Computed values

formula  symmetry  case  theory  remark  result  expt.
Li6UO6 (hexalithium uranate)  R-3m  -  TASK  doubtful  hole mass (harmonic mean over directions) 2.497 m_e  -
Zn2P2O7 (zinc diphosphate)  P21/c  -  DFT (r2SCAN)  doubtful  hole mass (harmonic mean over directions) 1.418 m_e  -
Pb2Cd2SnSe5  P-1  -  DFT (r2SCAN)  -  hole mass (harmonic mean over directions) 0.369 m_e  -
C2Br3N  Cmc21  at 3 GPa  TASK  -  hole mass (harmonic mean over directions) 1.373 m_e  -
PbP2O6  P-31m  at p = 7.5 GPa  DFT (LDA)  -  hole mass (harmonic mean over directions) 0.539 m_e  -
urea (CH4N2O)  P-421m  -  rVV10  -  hole mass (harmonic mean over directions) 4.743 m_e  -
C7H5NTe5  P-1  -  r2SCAN+D4  doubtful: the gap is so narrow that the bands may be inverted  hole mass (harmonic mean over directions) 0.818 m_e  -
Zr4Rh4SbAs3  P-43m  -1.5% uniaxial strain along [001]  DFT (r2SCAN)  -  hole mass (harmonic mean over directions) 0.350 m_e; energy relative to the unstrained cell 2.099 meV/atom; uniaxial stress, positive in tension -2.294 GPa  -
C7H6FN3O4S2  P1  +2.4% isotropic strain within the (001) plane  r2SCAN+D3(BJ)  doubtful  hole mass (harmonic mean over directions) 7.217 m_e  -
C11H24Cl6Ga2Te2  P-1  at p = 1 GPa  r2SCAN+D3(BJ)  -  hole mass (harmonic mean over directions) 5.432 m_e  -
hexagonal cadmium selenide  -  +6.75% [0001]/[11-20] shear strain  EV93  -  hole mass (harmonic mean over directions) 0.338 m_e  unstrained CdSe (P63mc): hole mass 0.6 m_e (density-of-states)
Cs2AuBi  Cmcm  +1.5% isotropic strain within the (100) plane  GAM  -  hole mass (harmonic mean over directions) 1.183 m_e  -
HfV2WO10  P4  -  mTASK  doubtful  hole mass (harmonic mean over directions) 0.549 m_e  -
TlSr2BiO5  Immm  -  LMBJ  -  hole mass (harmonic mean over directions) 1.345 m_e  -
ZnIn3AsTe4  P1  -  DFT (PBEsol)  -  hole mass (harmonic mean over directions) 0.135 m_e  -
Ga3SbSe2Te4  Pm  -  rev-vdW-DF2  -  hole mass (harmonic mean over directions) 0.370 m_e; median energy of the optical transitions 2.164 eV  -
BaSCl  C2/m  -  TASK  doubtful  hole mass (harmonic mean over directions) 3.343 m_e  -
SrCaZr3O8  Cm  -  DFT (r2SCAN)  doubtful  hole mass (harmonic mean over directions) 2.144 m_e  -
MgHgCdS3  P3m1  -  GLLB-SC  -  hole mass (harmonic mean over directions) 0.481 m_e  -
CsRbPtCl4Br2  I-4m2  -  MS-PBEl  -  hole mass (harmonic mean over directions) 2.662 m_e  -
C3H6N6O5  P21/c  -  optB88-vdW  doubtful  hole mass (harmonic mean over directions) 7.878 m_e  -
C3Cl3N3  C2/c  at p = 4 GPa  rVV10  -  hole mass (harmonic mean over directions) 1.343 m_e  -
Mg4CdHgSe6  P1  -  hybrid DFT (HSE06)  doubtful  hole mass (harmonic mean over directions) 0.453 m_e  -
Ag2HfWO6  R3  -  DFT (PBEsol)  doubtful  hole mass (harmonic mean over directions) 1.990 m_e  -
C6Cl4S4  P21/c  uniaxial [001] strain of -1.2%  vdW-DF-cx  -  hole mass (harmonic mean over directions) 3.142 m_e  -
NaCl3 (sodium trichloride)  R-3m  uniaxial [1-100] strain of +0.5%  vdW-DF-cx  doubtful  hole mass (harmonic mean over directions) 2.491 m_e  -
CdIn2S4 (cadmium indium sulfide)  R-3m  -  rev-vdW-DF2  -  hole mass (harmonic mean over directions) 0.782 m_e  CdIn2S4 (Fd-3m): hole mass 0.3 m_e
BaAg2SiTe3Se  Cmm2  -  DFT (r2SCAN)  -  hole mass (harmonic mean over directions) 0.404 m_e  -
SiF4 (tetrafluorosilane)  C2/c  -  HSE06+D3  doubtful  hole mass (harmonic mean over directions) 7.433 m_e  -
NaLaAg2Cl6  R3  at p = 6 GPa  r2SCAN+rVV10  doubtful  hole mass (harmonic mean over directions) 1.426 m_e  -
LuSiO  R-3m  +2.25% [11-20]/[1-100] shear strain  DFT (r2SCAN)  -  hole mass (harmonic mean over directions) 0.614 m_e; energy relative to the unstrained cell 1.816 meV/atom; shear stress 1.596 GPa  -
C18H14N2S4  P21/c  -  r2SCAN+D4  -  hole mass (harmonic mean over directions) 4.683 m_e  -